With r²SCAN, we obtain for a (103)-oriented tetragonal CaNi2Ge2 surface (#139) (NM calculation) a work function of 4.0 eV.